{"formula": "Si4O5N2 on Si(001)", "case": "Si atom (bonded to 1 H at 1.49 Å and 3 Si at 2.29 to 2.34 Å; bonded to the added H; 0.9 Å into the Si from the interface) at interstitial H (charge -1; 1.0 Å into the Si from the interface) in a stack", "xc": "r2SCAN ΔSCF on HSE06 geometries", "remark": "atoms' shifts narrowly missed their lab check; one small model of the interface; a bond of the stack has broken; the frozen core made Si's shifts 12% too large in test molecules", "core-level Si 2p binding-energy shift (relative to the same atom without the defect) [eV]": -0.56}
{"formula": "h-boron nitride", "case": "Al at the B position neighboring Si at the B position, at the measured lattice, charge +1, atom: Si with 4 N at 1.63 to 1.98 Å, part of the defect", "xc": "r2SCAN ΔSCF", "remark": "such values missed their lab check; the frozen core may make Si's shifts 10 to 20% too large", "core-level Si 2p binding-energy shift (relative to Si on B's site at charge +1) [eV]": -0.37, "initial-state part of the Si 2p shift (relative to Si on B's site at charge +1) [eV]": -0.36, "final-state (screening) part of the Si 2p shift (relative to Si on B's site at charge +1) [eV]": -0.01}
{"formula": "amorphous SiO2 between W(110) electrodes with 1.8 more O per nm²", "case": "Si atom (bonded to 3 O at 1.65 to 1.70 Å and 2 W at 2.61 to 3.08 Å; 1.1 Å from the defect's centre; 2.4 Å into the amorphous SiO2 from the electrode's outer plane) at an O vacancy (1.7 Å into the amorphous SiO2 from the electrode's outer plane) in a stack", "xc": "LAK ΔSCF on r2SCAN geometries", "remark": "atoms' shifts narrowly missed their lab check; one small model of the interface; the stack has a lower, rebuilt form; the frozen core made Si's shifts 12% too large in test molecules", "core-level Si 2p binding-energy shift (relative to the same atom without the defect) [eV]": -1.35}
{"formula": "orthorhombic Hf₀.₅Zr₀.₅O₂(100) slab supported on non-crystalline SiO₂", "case": "Si atom (bonded to 3 O at 1.61 to 1.65 Å and 1 Si at 2.38 Å; 1.4 Å from the defect's centre; 5.1 Å into the amorphous SiO2 from the interface) at an O vacancy (charge 0; 5.7 Å into the amorphous SiO2 from the interface) in a stack", "xc": "PBEsol ΔSCF on HSE06 geometries", "remark": "atoms' shifts narrowly missed their lab check; one small model of the interface; the alloy is an ordered stand-in; the frozen core made Si's shifts 12% too large in test molecules", "core-level Si 2p binding-energy shift (relative to the same atom without the defect) [eV]": -0.74, "initial-state part of the Si 2p shift (relative to the same atom without the defect) [eV]": -0.31, "final-state (screening) part of the Si 2p shift (relative to the same atom without the defect) [eV]": -0.43}
{"formula": "SiO₂/Si₀.₅Ge₀.₅(001) strained to Si", "case": "Si atom (bonded to 3 O at 1.63 to 1.65 Å and 1 Si at 2.47 Å; 1.4 Å from the defect's centre; 5.9 Å into the amorphous SiO2 from the other interface) at an O vacancy (charge 0; 5.6 Å into the amorphous SiO2 from the interface) in a stack", "xc": "PBEsol ΔSCF on HSE06 geometries", "remark": "atoms' shifts narrowly missed their lab check; one small model of the interface; the alloy is an ordered stand-in; a final state kept from drawing electrons into an empty level; the frozen core made Si's shifts 12% too large in test molecules; includes this model's interface dipole", "core-level Si 2p binding-energy shift (relative to the mean line inside the Si0.5Ge0.5 without the defect) [eV]": 3.34, "initial-state part of the Si 2p shift (relative to the mean line inside the Si0.5Ge0.5 without the defect) [eV]": 1.41, "final-state (screening) part of the Si 2p shift (relative to the mean line inside the Si0.5Ge0.5 without the defect) [eV]": 1.93}
{"formula": "SiO₂/4H-SiC(1-100)", "case": "Si atom (bonded to 2 O at 1.64 to 1.66 Å, 1 C at 1.87 Å and 1 Si at 2.51 Å; 1.5 Å from the defect's centre; 0.4 Å into the amorphous SiO2 from the interface) at an O vacancy (charge 0; 0.3 Å into the amorphous SiO2 from the interface) in a stack", "xc": "PBEsol ΔSCF on HSE06 geometries", "remark": "atoms' shifts narrowly missed their lab check; one small model of the interface; the frozen core made Si's shifts 12% too large in test molecules", "core-level Si 2p binding-energy shift (relative to the same atom without the defect) [eV]": -0.69, "initial-state part of the Si 2p shift (relative to the same atom without the defect) [eV]": -0.07, "final-state (screening) part of the Si 2p shift (relative to the same atom without the defect) [eV]": -0.62}
{"formula": "SiO₂-covered Si₃N₄", "case": "Si atom (bonded to 3 N at 1.76 to 2.03 Å; 3.7 Å from the defect's centre; 5.4 Å into the amorphous Si3N4 from the other interface) at an N vacancy (charge -3; 5.8 Å into the amorphous Si3N4 from the interface) in a stack", "xc": "HSE06 ΔSCF", "remark": "atoms' shifts narrowly missed their lab check; one small model of the interface; atoms move off their sites; a lower structure may be missing; the frozen core made Si's shifts 12% too large in test molecules", "core-level Si 2p binding-energy shift (relative to the same atom without the defect) [eV]": -3.45}
{"formula": "pseudomorphic Si/Si₀.₇₅Ge₀.₂₅(001)", "case": "Si atom (bonded to 4 Si at 2.35 to 2.37 Å; 2.9 Å from the defect's centre; 7.6 Å into the Si0.75Ge0.25 from the interface) at interstitial H (charge -1; 7.7 Å into the Si0.75Ge0.25 from the interface) in a stack", "xc": "HSE06 ΔSCF", "remark": "atoms' shifts narrowly missed their lab check; one small model of the interface; the frozen core made Si's shifts 12% too large in test molecules", "core-level Si 2p binding-energy shift (relative to the same atom without the defect) [eV]": -0.29}
{"formula": "Si(110) with an overlayer of SiO₂", "case": "Si atom (bonded to 3 O at 1.62 to 1.64 Å and 1 Si at 2.54 Å; 1.4 Å from the defect's centre; 2.2 Å into the amorphous SiO2 from the interface) at an O vacancy (charge 0; 0.9 Å into the amorphous SiO2 from the interface) in a stack", "xc": "r2SCAN ΔSCF on HSE06 geometries", "remark": "atoms' shifts narrowly missed their lab check; one small model of the interface; the frozen core made Si's shifts 12% too large in test molecules; includes this model's interface dipole", "core-level Si 2p binding-energy shift (relative to the mean line inside the Si without the defect) [eV]": 2.92}
{"formula": "HfO₂ on Si(110) with an interfacial SiO₂ layer", "case": "Si atom (bonded to 4 O at 1.62 to 1.63 Å; 4.4 Å from the defect's centre; 1.1 Å into the amorphous SiO2 from the Si/SiO2 interface at the channel's lower face) at interstitial H (charge -1; 0.6 Å into the amorphous SiO2 from the SiO2/HfO2 interface nearest the channel's lower face) in a stack", "xc": "PBEsol ΔSCF on HSE06 geometries", "remark": "atoms' shifts narrowly missed their lab check; one small model of the interface; the frozen core made Si's shifts 12% too large in test molecules", "core-level Si 2p binding-energy shift (relative to the same atom without the defect) [eV]": -0.13, "initial-state part of the Si 2p shift (relative to the same atom without the defect) [eV]": -0.14, "final-state (screening) part of the Si 2p shift (relative to the same atom without the defect) [eV]": 0.01}
{"formula": "HfO₂ with an interfacial layer of SiO₂ on Si₀.₇₅Ge₀.₂₅(001) strained to match silicon", "case": "Si atom (bonded to 1 O at 1.61 Å, 1 Cl at 2.06 Å and 2 Ge at 2.36 Å; bonded to the added Cl; 0.4 Å into the Si0.75Ge0.25 from the Si0.75Ge0.25/SiO2 interface at the channel's lower face) at a Si dangling bond (backed by two Ge and one O) with added Cl (charge 0; 0.5 Å into the amorphous SiO2 from the Si0.75Ge0.25/SiO2 interface at the channel's lower face) in a stack", "xc": "PBEsol ΔSCF on HSE06 geometries", "remark": "atoms' shifts narrowly missed their lab check; one small model of the interface; the alloy is an ordered stand-in; the frozen core made Si's shifts 12% too large in test molecules", "core-level Si 2p binding-energy shift (relative to the same atom without the defect) [eV]": 0.62, "initial-state part of the Si 2p shift (relative to the same atom without the defect) [eV]": 0.67, "final-state (screening) part of the Si 2p shift (relative to the same atom without the defect) [eV]": -0.05}
{"formula": "HfO₂ on SiO₂ (both amorphous)", "case": "Si atom (bonded to 4 O at 1.57 to 1.64 Å; bonded to the added O; 0.3 Å into the amorphous SiO2 from the interface) at interstitial O (charge -2; 1.1 Å into the amorphous HfO2 from the interface) in a stack", "xc": "PBEsol ΔSCF on HSE06 geometries", "remark": "atoms' shifts narrowly missed their lab check; one small model of the interface; the frozen core made Si's shifts 12% too large in test molecules", "core-level Si 2p binding-energy shift (relative to the mean line inside the amorphous SiO2 without the defect) [eV]": -1.81, "initial-state part of the Si 2p shift (relative to the mean line inside the amorphous SiO2 without the defect) [eV]": -1.39, "final-state (screening) part of the Si 2p shift (relative to the mean line inside the amorphous SiO2 without the defect) [eV]": -0.42}